When orthorhombic ordered Mg$_{0.25}$Zn$_{0.75}$Se (Pmm2, No. 25) is calculated with DFT (PBE), the lowest optical phonon at the zone centre (negative if imaginary) is 62.21 cm⁻¹, the mean electronic relative permittivity is 6.568 and the long-wavelength refractive index (mean over directions) is 2.563.
We ran r2SCAN meta-GGA on TaN (P63/mmc) (remark: without LO-TO splitting) and found that its highest zone-center phonon frequency is 683 cm-1.
We ran DFT (PBEsol) on hexagonal Mn$_{2}$AlAs$_{3}$ (P-6m2, No. 187) (at 3 GPa) and found that its change in volume is -3.485 %.
When orthorhombic Sr$_{2}$PdO$_{3}$ (Immm, No. 71) (+1% uniaxial strain along [001]) is calculated with r2SCAN meta-GGA, the calculated smallest direct gap is 0.916 eV.
We ran DFT (PBEsol) on monoclinic Cr$_{2}$AlAs (P2$_{1}$, No. 4) (+3% biaxial strain in the (100) plane) and found that its net magnetic moment is 0.29 μB/atom.
We ran DFT (PBEsol) on a 2D slab of VSnSe$_{4}$ (+1.6% biaxial strain in its plane) (remark: doubtful) and found that its spin polarisation near the Fermi level is 48.86 % and its largest spin moment on one atom is 0.844 μB.
We ran GFN1-xTB (tight binding) on tetragonal Ga$_{4}$P$_{2}$AsSb (P-42m, No. 111) and found that its bulk modulus is 63 GPa.
When orthorhombic CsCaVF$_{6}$ (Imma, No. 74) is calculated with r2SCAN meta-GGA, the net magnetic moment is 0.00 μB/atom.